formula; symmetry; case; theory; result; observed
NbSnPtTe6; R3; +1% biaxial strain in the (0001) plane; r2SCAN+rVV10; "a-axis length 7.270 Å; c 17.37 Å; density 7.346 g/cm^3; average nearest-neighbor distance 2.751 Å; shortest center-to-vertex distance in the Nb coordination polyhedron 2.767 Å; longest Nb bond length in the first coordination shell 2.814 Å"; -
Ta₆TiZr₃Si₈; P1; -; PBEsol; "a-axis length 6.629 Å; unit cell dimension b 6.794 Å; c 6.794 Å; density 9.385 g/cm^3; average nearest-neighbor distance 2.540 Å"; -
AlPd₃AuNi; P-6m2; -; PBEsol; "a-axis length 4.370 Å; c 5.230 Å; density 11.56 g/cm^3; average nearest-neighbor distance 2.537 Å"; -
Zr₂SrCaO₆; I-42m; at 4 GPa; r2SCAN; "a-axis length 5.655 Å; c 8.278 Å; density 5.095 g/cm^3; average nearest-neighbor distance 2.164 Å; mean Zr-site bond distance (CN = 6) 2.076 Å"; -
Co₂Ca₂N₃; C2/m; at 10 GPa; PBEsol; "a-axis length 9.667 Å; unit cell dimension b 3.205 Å; c 5.380 Å; density 4.999 g/cm^3; average nearest-neighbor distance 1.970 Å; shortest center-to-vertex distance in the Co coordination polyhedron 1.815 Å"; -
PdZrHfS₆; P1; +2% biaxial strain in the (010) plane; HSE06+D3; "a-axis length 3.494 Å; unit cell dimension b 5.826 Å; c 10.09 Å; density 4.984 g/cm^3; average nearest-neighbor distance 2.323 Å; shortest center-to-vertex distance in the Pd coordination polyhedron 2.323 Å"; -
fluorite-type platinum dialuminide; Fm-3m; +2% uniaxial strain along [111]; r2SCAN; "a-axis length 5.915 Å; density 7.997 g/cm^3; average nearest-neighbor distance 2.555 Å; shortest center-to-vertex distance in the Pt coordination polyhedron 2.555 Å; longest Pt bond length in the first coordination shell 2.581 Å; average transverse strain -0.657 %"; "unstrained PtAl2 (cF12, Fm-3m): a = 5.92 Å; unstrained PtAl2 (Fm-3m): density 7.963 g/cm³ (X-ray)"
YbKBr₃; Pm-3m; -0.75% biaxial strain in the (111) plane; HSE06; "a-axis length 5.629 Å; density 4.207 g/cm^3; average nearest-neighbor distance 3.043 Å; shortest center-to-vertex distance in the Yb coordination polyhedron 2.815 Å; longest Yb bond length in the first coordination shell 2.815 Å; (111) out-of-plane strain 0.847 %"; -
B19 RhMo; Pmma; +1.2% uniaxial strain along [100]; r2SCAN; "a-axis length 4.461 Å; unit cell dimension b 2.731 Å; c 4.798 Å; density 11.30 g/cm^3; average nearest-neighbor distance 2.719 Å; shortest center-to-vertex distance in the Mo coordination polyhedron 2.719 Å"; -
CaPbSn2O6; Pmm2; at 3 GPa; r2SCAN; "a-axis length 4.021 Å; unit cell dimension b 8.064 Å; c 4.083 Å; density 7.283 g/cm^3; average nearest-neighbor distance 2.113 Å; shortest center-to-vertex distance in the O coordination polyhedron 1.994 Å"; -
Ir5CoAl4; P4/mmm; at 10 GPa; PBEsol; "a-axis length 2.936 Å; c 14.79 Å; density 14.69 g/cm^3; average nearest-neighbor distance 2.532 Å; shortest center-to-vertex distance in the Al coordination polyhedron 2.513 Å; longest Al bond length in the first coordination shell 2.998 Å"; -
ZrTiSnS6; P3m1; -; r2SCAN+rVV10; "a-axis length 3.592 Å; c 17.51 Å; density 3.820 g/cm^3; average nearest-neighbor distance 2.522 Å"; -